Computed values

LAK on r2SCAN geometries run on amorphous In-Ga-Zn oxide (In:Ga:Zn = 2:3:1), O atom (bonded to 1 In and 2 Ga at 1.82 to 2.22 Å), defect-free, quenched sample 8 (remark: such values missed their lab check; a learned potential made the glass) finished: C_Q(¹⁷O) = 5.67 MHz
harmonic transition-state theory on RPBE//rev-vdW-DF2 run on AlI–Cl bond-breaking step AlClI* → AlI* + Cl* on Al-terminated D023-ZrAl3(110) finished: log10 k_f(200 °C) in s⁻¹ = 9.5, log10 k_f(300 °C) in s⁻¹ = 10.1, log10 k_f(400 °C) in s⁻¹ = 10.4, log10 k_b (s⁻¹ per site, unit coverages) at 300 °C = 10.8
r2SCAN-D4/SMD//B3LYP-D4 run on the aqueous oxidation of the Si-H bond of SiH(SiH3)2-H (a cluster model of silicon) by HOCl, 3 further explicit waters, etchant at 1 mol/L, one-step oxidation (remark: this method missed its lab check; only the oxidant's O transfer was searched, and its Cl transfer may be much faster) finished: log10 of the Eyring rate constant per bond (s⁻¹) at 25 °C and 1 M etchant = -1.4
PBEsol on HSE06 geometries run on 4H-SiC (space group P63mc), O on C's site next to Si on C's site, 4H polytype, charge +1, spin 1/2, on the hexagonal site of C and the quasi-cubic site of C, about Cs symmetry, nucleus: Si with 4 C at 1.88 to 1.89 Å, 2.94 Å from the atom with the most spin (remark: this charge is never the stable one) finished: site spin magnetisation (Voronoi-cell integration) = 0.028 electrons